Simulation summary

gaseous TiCl(NEtMe), name: chloro(ethylmethylamido)titanium; ωB97M-V//ωB97X-D3(BJ) (remark: not checked against measurements); adiabatic ionization energy: 6.36 eV
gaseous AlF2(C2H4), name: (ethylene)difluoroaluminium; ωB97M-V//ωB97X-D3(BJ) (remark: not checked against measurements); adiabatic ionization energy: 7.35 eV
gaseous BCl(NSi2H6), name: chloro(disilylamido)boron; ωB97M-V//ωB97X-D3(BJ) (remark: not checked against measurements); adiabatic ionization energy: 6.06 eV
gaseous CHClI2, name: chlorodiiodomethane; PBE0-D3(BJ)//ωB97X-D3(BJ) (remark: not checked against measurements); adiabatic ionization energy (the cation is rearranged): 9.00 eV; vertical electron affinity: 0.73 eV; adiabatic electron affinity (the anion is in loosely held pieces): 1.61 eV